wurtzite AlN (P63mc), Sc on Al's site next to a vacancy of N, charge +2, spin 1/2, about Cs symmetry, nucleus: Al with 4 N at 1.86 to 1.91 Å, 6.17 Å from the atom with the most spin, mean of 2 alike; DD-PBE0 on HSE06 geometries (remark: the isotropic part lacks core polarization); isotropic ²⁷Al HFCC: 5.82 MHz; ²⁷Al anisotropic hyperfine constant b (A∥ = a + 2b): 0.59 MHz
α-Al2O3, substitutional Ga on the Al site complexed with substitutional Ca on the Al site, charge 0, spin 1/2, about C1 symmetry, nucleus: Al with 6 O at 1.85 to 1.97 Å, 1.87 Å from the atom with the most spin; r2SCAN on HSE06 geometries (remark: the isotropic part lacks core polarization); isotropic ²⁷Al HFCC: -13.4 MHz; ²⁷Al anisotropic hyperfine constant b (A∥ = a + 2b): 0.67 MHz